GePb$_2$Te$_3$ (#164) | optB88-vdW | softest optical mode frequency at q = 0 (negative if unstable): -49.33 cm⁻¹